We ran r²SCAN on Ca6Mg23 (Fm-3m, no. 225) and found that its K0 is 33 GPa. We ran HSEsol on BeN4Si2Zn (Pc, no. 7) and found that its calculated direct gap Eg^dir is 6.25 eV, its ρ_calc is 4.24 g/cm3 and its decomposition energy ΔEd (compound minus competing phases) is 31 meV atom⁻¹. When Ba27O26(O2) (I4/mmm) is calculated with r²SCAN, the net magnetization is 0.00 μ_B/atom. When B8Hf5Sn2 (P-3m1, no. 164) is calculated with r²SCAN, the average volume per atom is 12.4 Å3/atom. We ran r²SCAN on the (10-10) surface of Mg2Hf3O8 (P63mc) and found that its E_surf is 0.91 J/m2. When Rh4Ta (I4/m, no. 87) is calculated with r²SCAN, the formation energy is -0.40 eV/atom. When LiNbO3-type zinc tin trioxide(01-15) surface (R3c, no. 161) is calculated with r²SCAN (remark: may be polar), the E_surf is 1.64 J/m2. We ran r²SCAN on Ge2K2O7Si (P21, no. 4) and found that its shear modulus of elasticity is 34 GPa and its Young's modulus (Y) is 87 GPa. When molybdic anhydride (P63, no. 173) is calculated with HSE06, the calculated E_gap is 3.38 eV. As measured, MoO3 (Pnma) has a band gap of 2.9 eV (direct). We ran r²SCAN on F6GeTi(011) surface (P-1, no. 2) and found that its E_surf is 0.10 J/m2. We ran r2SCAN+rVV10 on NaSe2Ta (P63/mmc, no. 194) and found that its decomposition energy ΔEd (compound minus competing phases) is -17 meV atom⁻¹. We ran r2SCAN+rVV10 on CsN4TaW (P-3, no. 147) and found that its ρ_calc is 6.61 g/cm3, its decomposition energy ΔEd (compound minus competing phases) is 29 meV atom⁻¹ and its cohesive energy per atom is 6.12 eV/atom. We ran r²SCAN on the (10-17) surface of Ta2Te3 (R-3m) and found that its E_surf is 0.12 J/m2. When Zn2TiGeO6 (R3) is calculated with HSE06, the calculated direct gap Eg^dir is 4.59 eV. We ran r²SCAN on O12ScW6 (R-3, no. 148) and found that its ρ_calc is 9.60 g/cm3, its cohesive energy per atom is 6.70 eV/atom and its DOS at the Fermi level is 0.227 per eV per atom. When NaMo3B8 (C2/m) is calculated with r²SCAN, the largest atom-resolved magnetic moment is 0.40 μ_B, the magnetization is 0.00 T, the absolute spin polarisation at the Fermi level is 0.00 % and the magnetic energy difference ΔE = E_other − EFM (lowest-energy other order) is -9.1 meV per magnetic atom. We ran r²SCAN on Mo6N7(0001) surface (P63mc, no. 186) and found that its E_surf is 1.33 J/m2. We ran HSE06+D3 on Mo5S10Se20W4 (C2, no. 5) and found that its calculated E_gap is 1.93 eV. When silver tetrachlorogallate (P-42c, no. 112) is calculated with r2SCAN+rVV10, the average volume per atom is 27.6 Å3/atom. When SnSi2O6 (C2/c) is calculated with HSE06, the average volume per atom is 12.2 Å3/atom. When Li4BiInO6 (P2/c) is calculated with G₀W₀@r2SCAN (with r2SCAN's spin-orbit coupling added), the calculated min. direct gap (G0W0, incl. SOC) is 2.72 eV and the calculated ΔEg (direct minus fundamental, SOC-corrected G0W0) is 0.00 eV. We ran LDA on the (100) surface of rock-salt MgSe (Fm-3m) and found that its E_vac − E_VBM is 5.41 eV. We ran r²SCAN on chalcopyrite lithium selenoindate(101) surface and found that its E_surf is 0.48 J/m2. When B4Bi3Br5 (R3, no. 146) is calculated with r2SCAN+rVV10, the net magnetization is 0.00 μ_B/atom.